First-principles data

With PET-MAD-S 1.6 (machine-learned potential), we obtain for orthorhombic KRbSr₂Cl₆ (Cmmm) (remark: doubtful: the cell and its end members may not have kept one structure) a ΔH_mix relative to RbSrCl₃ (P4/mbm) and KSrCl₃ (P4/mbm) of 0.544 meV atom⁻¹.